[DFT-r2SCAN] monoclinic La12Co2Ir5 (C2/m): energy of formation = -0.5 eV per atom
[DFT-r2SCAN] monoclinic Sr6AgIn3 (P21/m): energy of formation = -0.4 eV per atom